Simulation summary

Q: What does DFT (PBEsol) give for anatase-phase TiO2 in which 2 Ga and 2 Sb replace Ti atoms in a cell of 8 formula units (most stable arrangement identified, P2 cell fully relaxed at 0 GPa, ideal anatase axis convention with a ≤ b) (remark: not checked against measurements)?
A: The unit-cell dimension a is 3.824 Å, the lattice parameter b is 3.824 Å, the unit cell parameter c is 9.730 Å, the formula unit volume V_fu is 35.56 Å3 and the largest cell-angle deviation Δθ_max from 90° is 0.3 degrees.

Q: What does transition-state theory on r2SCAN+rVV10 give for H2 adsorbed on a full inhibitor layer of butylphosphonic acid (bound by BuPO3H2 + OH* → PC4H10O3* + H2O; 4.7 per nm²) on a-Ta2O5 with a surface OH coverage of 4.7 per nm² (in-plane cell area 1.27 nm²) (remark: this method missed its lab check on layers' densities and losses; one patch of a glass that a learned potential made; the reference surface relaxed to a lower form; the slab has a lower form)?
A: The molecular desorption activation energy from the local Arrhenius slope at 250 °C is 0.05 eV, the log10(A_des / s⁻¹) for molecular desorption at 250 °C is 13.4, the common logarithm of k_des in s⁻¹ for the molecularly adsorbed species leaving intact at 150 °C is 12.8, the common logarithm of k_des in s⁻¹ for the molecularly adsorbed species leaving intact at 250 °C is 12.9, the common logarithm of k_des in s⁻¹ for the molecularly adsorbed species leaving intact at 350 °C is 13.0 and the common logarithm of k_des in s⁻¹ for the molecularly adsorbed species leaving intact at 450 °C is 13.0.